First-principles data

Compound  Space group  Case  Functional  Remark  Result  observed
Li₂CuBi  #225  -  PBEsol  -  D(E) averaged from about 0.2 eV below to about 0.2 eV above EF 0.337 states/eV per atom; Fermi velocity averaged over the Fermi surface 7.313 10⁵ m/s; elastic constant C11 41.55 GPa; elastic constant C12 48.79 GPa; elastic constant C44 41.46 GPa  -
BaNi2As2  I4/mmm  at 20 GPa  PBEsol  -  volume 16 Å3/atom  -
chair graphane (CH)  -  -  r2SCAN+rVV10  -  volume 6 Å3/atom  -
NaNbS2  P63/mmc  -3.6% biaxial strain in the (10-10) plane, other dimensions held  PET-MAD-S 1.6 (machine-learned potential)  -  strain-induced change in total energy 28.67 meV atom⁻¹; mean in-plane stress (negative in compression) -7.789 GPa  -
MgZn₂O₃  #36  -  PBEsol  -  volume 12 Å3/atom  -
zinc-blende GaN  #216  at 4.5 GPa  GW (G₀W₀@PBE)  -  calculated E_gap 2.7 eV  GaN (zincblende, F-43m) at ambient pressure: band gap 3.24 eV (300 K, direct)
Fe₃CoB₄  #6  -  PET-OMat-S (machine-learned potential)  -  compression modulus 264 GPa  -
Ba2Ge  Pnma  +2% uniaxial strain along [100]  PBE  -  strain-induced change in total energy 1.139 meV atom⁻¹; uniaxial tensile stress (negative in compression) 0.473 GPa  -
BaSrHgBi₂  #156  -  PBEsol  -  volume 36 Å3/atom  -
InAlO₃  #8  -  PBEsol  doubtful  orientationally averaged effective hole mass (harmonic average) 3.070 m_e  -
ZnTlGaO₄  #160  -1% uniaxial strain along [11-20]  PBE  -  calculated minimum direct energy gap 0.341 eV  -
InSbSeTe2  -  sheet  PBE  -  E_form -0.2 eV/atom  -